DFT results

Within PBEsol, HgGeBi2 [I-42d] (+1.6% uniaxial strain along [110], other dimensions held) is found to have a density of states within about 0.2 eV of the Fermi energy of 0.197 states/eV per atom, an E<sub>strain</sub> of 1.571 meV atom⁻¹ and an axial stress under uniaxial loading (tensile positive) of 0.974 GPa.

4H-Ag ([1-100]–[11-20] shear strain: +4.5%) was studied in BEEF-vdW, where its density of states within about 0.2 eV of the Fermi energy equals 0.283 states/eV per atom, its mean Fermi speed equals 13.91 10⁵ m/s, its E<sub>strain</sub> equals 2.384 meV atom⁻¹ and its τ equals 1.072 GPa.

Within r²SCAN, AmCl3 [P63/m] (remark: doubtful) is found to have a density of states within about 0.2 eV of the Fermi energy of 1.030 states/eV per atom and an electron spin polarization in an energy window around E<sub>F</sub> of 100 %.

MgRhCo2C [P4/mmm] was studied in LDA, where its density of states within about 0.2 eV of the Fermi energy equals 0.815 states/eV per atom, its electron spin polarization in an energy window around E<sub>F</sub> equals -36.33 % and its maximum site-projected spin moment equals 0.411 μ_B.

Within LDA, Ni<sub>4</sub>GeSi [P4/mmm, tetragonal] is found to have a density of states within about 0.2 eV of the Fermi energy of 0.402 states/eV per atom.

Within PBEsol+SOC, Heusler MnFe<sub>2</sub>Si (remark: doubtful: the average over energy may be far from the value at the Fermi level itself, and can even change the other way) is found to have a density of states within about 0.2 eV of the Fermi energy of 1.003 states/eV per atom.

Within r²SCAN, TiRu<sub>2</sub>Ni [P4/mmm, tetragonal] is found to have a density of states within about 0.2 eV of the Fermi energy of 0.932 states/eV per atom and a mean Fermi speed of 4.114 10⁵ m/s.

orthorhombic CoPtNiSi₃ [Pmm2] (-1% (100) biaxial strain) was studied in PBEsol, where its density of states within about 0.2 eV of the Fermi energy equals 0.551 states/eV per atom, its E<sub>strain</sub> equals 0.819 meV atom⁻¹ and its mean in-plane stress σ<sub>∥</sub> (positive = tensile) equals -0.944 GPa.